DFT results

Formula  System  Theory  Remark  Shortest distance from the molecule's Mo to an inhibitor's N [Å]  Height of the precursor's Mo above the undisturbed layer's top heavy atom [Å]  Net Bader charge of the adsorbed molecule [e]
amorphous SiO2 with 4.1 OH per nm²  MoO2Br2 adsorbed on a full inhibitor layer of bis(dimethylamino)dimethylsilane (bound by SiMe2(NMe2)2 + H* → SiC4H12N* + C2H7N; 2.1 per nm²), less one molecule per cell,, 1.45 nm² cell  r2SCAN+rVV10  one patch of a glass that a learned potential made; the reference layer relaxed to a lower form; the slab has a lower form  2.37  0.7  -0.21